rhombohedral Ca4RuO6 (space group R-3c) by r2SCAN meta-GGA -> single-axis rms displacement u_rms (Ca, 0 K) 0.047 Å, single-axis rms displacement u_rms (Ru, 0 K) 0.030 Å, single-axis rms displacement u_rms (O, 0 K) 0.058 Å
rhombohedral Hf2ZrN2 (space group R-3m) by r2SCAN meta-GGA -> single-axis rms displacement u_rms (Hf, 0 K) 0.027 Å, single-axis rms displacement u_rms (Zr, 0 K) 0.031 Å, single-axis rms displacement u_rms (N, 0 K) 0.051 Å
trigonal CaIr2O6 (space group P-31m) by r2SCAN meta-GGA -> single-axis rms displacement u_rms (Ca, 0 K) 0.048 Å, single-axis rms displacement u_rms (Ir, 0 K) 0.028 Å, single-axis rms displacement u_rms (O, 0 K) 0.055 Å
monoclinic BaLaAgO3 (space group P21/m) by r2SCAN meta-GGA -> single-axis rms displacement u_rms (Ag, 0 K) 0.048 Å, single-axis rms displacement u_rms (Ba, 0 K) 0.042 Å, single-axis rms displacement u_rms (La, 0 K) 0.035 Å, single-axis rms displacement u_rms (O, 0 K) 0.063 Å
rhombohedral yttrium oxide fluoride (space group R-3m) by r2SCAN meta-GGA -> single-axis rms displacement u_rms (Y, 0 K) 0.034 Å, single-axis rms displacement u_rms (O, 0 K) 0.053 Å, single-axis rms displacement u_rms (F, 0 K) 0.059 Å
alpha-nickel(II) molybdate by r2SCAN+U -> single-axis rms displacement u_rms (Ni, 0 K) 0.039 Å, single-axis rms displacement u_rms (Mo, 0 K) 0.032 Å, single-axis rms displacement u_rms (O, 0 K) 0.058 Å
cubic RbNiF3 (space group Pm-3m) by r2SCAN+U -> single-axis rms displacement u_rms (Rb, 0 K) 0.044 Å, single-axis rms displacement u_rms (Ni, 0 K) 0.039 Å, single-axis rms displacement u_rms (F, 0 K) 0.062 Å
YWB4 (space group Pbam) by r2SCAN meta-GGA -> single-axis rms displacement u_rms (Y, 0 K) 0.032 Å, single-axis rms displacement u_rms (W, 0 K) 0.024 Å, single-axis rms displacement u_rms (B, 0 K) 0.052 Å